Simulation summary

crystal; case; method; remark; result
top-layer PtSSe (Se-Pt-S from the bottom) over bottom-layer GaS, AbbA BcA stacking; stacking notation starts at the bottom, capitals mark anions, common in-plane lattice imposed on the layers; optB86b-vdW; not checked against measurements; "electrostatic potential step (vacuum above minus below) -864.7 mV; interlayer shear mode of rigid layers 15.1 cm-1; interlayer breathing mode of rigid layers 26.9 cm-1"
α-In₂Se₃-structured bilayer Al₂Te₃ with cation coordination 4-6-6-4 and site sequence AbBcA BaCcB from bottom to top; stacking sequence read from the bottom up, capital letters denote anions; HSE06-D3(BJ) on r²SCAN+rVV10 geometries; not checked against measurements; electrostatic potential step (vacuum above minus below) 36.6 mV